Calculated properties

L-Mg2NF, gadolinium on the magnesium site by HSE06 (remark: further charges may be stable; 4f levels left out) -> (0/+) donor level above the valence band 3.56 eV, (0/+) donor level below the conduction band 0.04 eV
ScBiSr2O6 [P2_1/c], nitrogen on the oxygen site, 4e Wyckoff site, (x, y, z) = (0.33, 0.21, 0.04) by DD-RSH-CAM -> (2+/3+) triple donor level above the valence band 1.99 eV, (2+/3+) triple donor level below the conduction band 3.02 eV, (−/0) acceptor level above the valence band 3.28 eV, (−/0) acceptor level below the conduction band 1.73 eV
perovskite CaZrS3 [Pnma], S vacancy, site 4c at 0.46 0.25 0.63 by HSE06 (remark: further charges may be stable) -> (+/2+) double donor level above the valence band 2.01 eV, (+/2+) double donor level below the conduction band 0.01 eV, (0/+) donor level above the valence band 2.03 eV, (0/+) donor level below the conduction band 0.00 eV
InBiTeS2 [P2_1/m], indium monovacancy by HSE06 (remark: further charges may be stable) -> (+/3+) transition level above the valence band 0.45 eV, (+/3+) transition level below the conduction band 1.16 eV, (−/+) transition level above the valence band 0.84 eV, (−/+) transition level below the conduction band 0.77 eV, (3−/−) transition level above the valence band 1.18 eV, (3−/−) transition level below the conduction band 0.43 eV
Sc3GaTe6 [Cmc21], interstitial H by DD-RSH-CAM -> (−/+) transition level above the valence band 0.31 eV, (−/+) transition level below the conduction band 0.75 eV
beta-Ga2O3 [C2/m], Fe on Ga's site by HSE06 -> (0/+) donor level above the valence band 0.64 eV, (0/+) donor level below the conduction band 3.54 eV, (−/0) acceptor level above the valence band 3.79 eV, (−/0) acceptor level below the conduction band 0.39 eV [experiment: Ga2O3 (β, C2/m): defect level below the conduction band 0.8 eV (single crystal, for Fe, acceptor, Fe on Ga site, E2 electron trap, approximate), defect level below the conduction band 0.8 eV (for Fe, deep acceptor, mainly on octahedral Ga(II) site)]
rhombohedral tetraboron carbide, hydrogen in an interstitial position by HSE06 -> (0/+) donor level above the valence band 2.36 eV, (0/+) donor level below the conduction band 0.17 eV
ordered Mg0.5Hg0.25Zn0.25Se [I-42m], zinc monovacancy by HSE06 (remark: further charges may be stable) -> (0/2+) transition level above the valence band 0.65 eV, (0/2+) transition level below the conduction band 1.48 eV, (2−/0) transition level above the valence band 1.15 eV, (2−/0) transition level below the conduction band 0.98 eV
Ca3SiO [Imma], silicon-on-oxygen antisite by r2SCAN with HSE06 band edges (remark: further charges may be stable) -> (−/+) transition level above the valence band 0.18 eV, (−/+) transition level below the conduction band 0.41 eV, (2−/−) double acceptor level above the valence band 0.55 eV, (2−/−) double acceptor level below the conduction band 0.04 eV
hexagonal digallium trisulfide [P6_1], sulfur-on-gallium antisite, site at 0.02 0.36 0.66, multiplicity 6, Wyckoff letter a by HSE06 (remark: further charges may be stable) -> (−/+) transition level above the valence band 1.06 eV, (−/+) transition level below the conduction band 1.87 eV, (3−/−) transition level above the valence band 2.03 eV, (3−/−) transition level below the conduction band 0.90 eV
ordered Hg0.5Zn0.5S [Pmn2_1], lithium on the zinc site by HSE06 -> (−/0) acceptor level above the valence band 0.03 eV, (−/0) acceptor level below the conduction band 1.46 eV
bixbyite diindium trioxide, vacancy-hydrogen pair (V(O)–H(i)) by PBE0 (remark: the atom fills the vacancy) -> (+/3+) transition level above the valence band 2.41 eV